With PBEsol, we obtain for a neutral N interstitial in Sc3InGaN5 [Cm] (30-atom cell) a largest shift of a host atom of 0.697 Å.

With PBE+D3(BJ), we obtain for a neutral H interstitial in Hf2Se3Te [P3m1] (24-atom cell) a largest shift of a host atom of 0.153 Å.

Calculations on the point defect Mgᵢ⁰ in CaMgTe₂ [P3m1] (under +1.2% of biaxial strain in the (0001) plane, 36-atom cell) with PBEsol yield a largest shift of a host atom of 0.362 Å.

Calculations on the point defect Cᵢ⁰ in TaC (tantalum monocarbide) [P6₃mc] (32-atom cell) with PBEsol yield a largest shift of a host atom of 1.674 Å.

With PBEsol, we obtain for the point defect Mgᵢ⁰ in Hg₂Mg₂Te₅Zn [Cm] (30-atom cell) a largest shift of a host atom of 2.666 Å.

With LDA, we obtain for the point defect Hᵢ⁰ in Al₂AsBGa₃Sb₅ [P1] (24-atom cell) a largest shift of a host atom of 0.553 Å.

Calculations on the point defect Siᵢ⁰ in 6H-silicon carbide [P6₃mc] (48-atom cell) with PBE yield a largest shift of a host atom of 0.212 Å.

With PBEsol, we obtain for the point defect Rbᵢ⁰ in Cl₆KRbTi [F4̄3m] (36-atom cell) a largest shift of a host atom of 1.494 Å.

With PBEsol, we obtain for a neutral Ni interstitial in CoNiSi4 [R-3m] (24-atom cell) a largest shift of a host atom of 0.088 Å.

Calculations on the point defect Hᵢ⁰ in HfO₈Zr₃ [I4̄2m] (24-atom cell) with PBE yield a largest shift of a host atom of 0.505 Å.

Calculations on the point defect V_{Si}⁰ (site 3 of 5) in CSi₅ [C2/m] (24-atom cell) with PBE yield a largest shift of a host atom of 0.354 Å.

With PBE, we obtain for a neutral Cu interstitial in CaCu5 [P6/mmm] (36-atom cell) a largest shift of a host atom of 0.586 Å.

With PBE, we obtain for the point defect V_{O}⁰ (site 3 of 4) in CaNb₂O₈Zr [C2] (24-atom cell) a largest shift of a host atom of 0.266 Å.

Calculations on the point defect Nᵢ⁰ in CrB-type calcium monosilicide [Cmcm] (32-atom cell) with PBEsol yield a largest shift of a host atom of 0.230 Å.

Calculations on the point defect Hᵢ⁰ in Ge₃V [Pm3̄n] (32-atom cell) with PBEsol yield a largest shift of a host atom of 0.208 Å.

With r2SCAN, we obtain for a neutral F interstitial in LiBaF3 [Pm-3m] (40-atom cell) a largest shift of a host atom of 0.557 Å.

Calculations on the point defect Hᵢ⁰ in Al₅CuW₂ [P4/mmm] (32-atom cell) with r2SCAN yield a largest shift of a host atom of 0.090 Å.

Calculations on the point defect Sᵢ⁰ in STeZn₂ [R3m] (28-atom cell) with PBE yield a largest shift of a host atom of 2.031 Å.

Calculations on the point defect V_{O}⁰ (site 2 of 4) in GeO₈SiSn₂ [Cmm2] (24-atom cell) with PBEsol yield a largest shift of a host atom of 0.587 Å.

Calculations on the point defect Hᵢ⁰ in N₅NbTa₄ [P6̄m2] (40-atom cell) with r2SCAN yield a largest shift of a host atom of 0.051 Å.

With PBEsol, we obtain for a neutral O interstitial in α-PbO2-type GeO2 [Pbcn] (24-atom cell) a largest shift of a host atom of 0.476 Å.

With PBEsol, we obtain for a neutral P interstitial in SrLa2P2Cl2 [Cc] (28-atom cell) a largest shift of a host atom of 0.423 Å.

Calculations on a neutral H interstitial in hexagonal diamond Si [P63/mmc] (36-atom cell) with r2SCAN yield a largest shift of a host atom of 0.424 Å.

With LDA, we obtain for the point defect Hᵢ⁰ in Au₂Se₄Sr [I4₁/a] (28-atom cell) a largest shift of a host atom of 0.181 Å.

Calculations on the point defect Liᵢ⁰ in K₆MgO₄ [P6₃mc] (44-atom cell) with r2SCAN yield a largest shift of a host atom of 1.301 Å.

Calculations on the point defect Oᵢ⁰ in 2H-tantalum diselenide [P6₃/mmc] (24-atom cell) with r2SCAN+D3(BJ) yield a largest shift of a host atom of 0.565 Å.

With r2SCAN, we obtain for the point defect V_{O}⁰ (4-fold site) in BiNa₃O₄ [P2/c] (32-atom cell) a largest shift of a host atom of 0.245 Å.

Calculations on a neutral Cl interstitial in Mg3FCl5 [P3m1] (36-atom cell) with PBE+D3(BJ) yield a largest shift of a host atom of 2.231 Å.

Calculations on the point defect Co_{Rh}⁰ in Al₃CoNiRh [Immm] (24-atom cell) with PBEsol yield a largest shift of a host atom of 0.058 Å.

With PBEsol, we obtain for the point defect Oᵢ⁰ in w-boron nitride (36-atom cell) a largest shift of a host atom of 0.613 Å.

Calculations on the point defect Oᵢ⁰ in cubic Laves phase Pt₂Sr (24-atom cell) with PBE yield a largest shift of a host atom of 0.354 Å.

With PBE, we obtain for the point defect Caᵢ⁰ in Ca₂HfS₆Zr [R3] (30-atom cell) a largest shift of a host atom of 0.436 Å.